Calculations on an isolated H impurity on an outermost-layer site of the (100) surface of ferromagnetic Ni (vacancy formation included, H at the side of the vacancy) with rev-vdW-DF2 yield a height of H above the clean surface's top atoms of 0.61 Å, a displacement of H from the lattice site of 2.08 Å, a distance from H to the nearest Ni of 1.66 Å, a Bader charge of H of -0.24 e, a change in the slab's magnetic moment of -1.0 μB and a largest displacement of a host atom of 0.05 Å.

With rev-vdW-DF2, we obtain for substitutional H replacing one Ti atom at a depth of 4.2 Å beneath the TiN(100) surface (vacancy formation included, H at the side of the vacancy) (remark: run without spin, though it may be magnetic) a height of H above the clean surface's top atoms of -4.32 Å, a displacement of H from the lattice site of 0.99 Å, a distance from H to the nearest N of 1.04 Å, a Bader charge of H of 0.48 e and a largest displacement of a host atom of 0.09 Å.

Calculations on the transition state for diffusion of H into the Al-terminated θ-CuAl2(001) surface (H coverage 1.4 atoms/nm², between the most stable surface site and the most stable subsurface site up to 2.15 Å deep) with rev-vdW-DF2 yield a height of H above the clean surface's top atoms of -0.36 Å, a distance from H to the nearest Al of 1.73 Å and a Bader charge of H of -0.95 e.

Calculations on H in place of one Ir atom 2.2 Å below the stepped Ir(211) surface (H sits at the side of the vacancy, whose formation is included) with rev-vdW-DF2 (remark: metastable, as the impurity lies lower away from the site) yield a height of H above the clean surface's top atoms of -3.36 Å, a displacement of H from the lattice site of 1.19 Å, a distance from H to the nearest Ir of 1.81 Å, a Bader charge of H of -0.04 e and a largest displacement of a host atom of 0.17 Å.